Computed values

[r2SCAN meta-GGA] Y2PO (Pmmn): plasma frequency = 2.35 eV, Fermi velocity vF (rms) = 3.81 ×10⁵ m/s, bulk resistivity × electron mean free path = 35.4 ×10⁻¹⁶ Ω m², minimum plasma frequency = 0.25 eV, maximum plasma frequency = 3.43 eV, resistivity scaling figure of merit ρλ for the best axis = 16.2 ×10⁻¹⁶ Ω m²
[r2SCAN meta-GGA] K2Na2Nd4Nb2O13 (C2/c) (remark: 4f levels left out): formation energy relative to the convex hull = 0.0 meV/atom, density ρ = 5.13 g cm⁻³